Computed values

Compound  Symmetry  Case  Method  Remark  Result  experimental value
monoclinic N2S2Sr5  C2/m  (110) surface plane, 13.4 Å thick layer  PBEsol  -  calculated bandgap energy 0.72 eV  -
monoclinic ordered Mg0.75Zn0.25SiN2  C2  -  PBEsol  doubtful: it relaxed to a cell whose proportions differ from the given one's by over 8%  E_form -1.20 eV atom⁻¹  -
tetragonal Co2NbTi2W  I4/mmm  -  PBEsol  -  density of states within about 0.4 eV of the Fermi energy 0.984 states/eV per atom; modulus of rigidity (Hill average) 54.47 GPa; polycrystalline Young's modulus (Hill) 150.2 GPa; highest Γ-point phonon frequency of the simulation cell 308.4 cm^-1; E_mix (ref. Ti3WCo2 and Nb3WCo2, both P4/mmm) -21.33 meV per atom; ν (Hill average) 0.379  -
hP16-tungsten triboride  -  neutral V_B center, in the boron-rich limit, using a cell of 48 atoms  PBEsol  -  formation energy E_f 2.40 eV  -
tetragonal Ta5Ti2  I4/mmm  (100) surface plane, 6.5 Å thick layer  HSE06  -  calculated bandgap energy 0.00 eV  -
hexagonal close-packed elemental barium  -  (10-10) surface plane, 7.5 Å thick layer  HSE06  -  workfunction 2.35 eV  Ba (Im-3m): work function = 2.49 eV (polycrystal, averaged literature data)
monoclinic C4Hf2ScTa  P2/m  neutral V_Hf center (site 1 of 2), 32 atoms/cell  PBEsol  -  density of states within about 0.4 eV of the Fermi energy 0.279 states/eV per atom  -
orthorhombic PdSnZr  Pnma  (010) surface plane, 4.5 Å thick layer  HSE06  doubtful: it includes the strain energy of another functional's geometry  E_surf 1.29 J/m2  -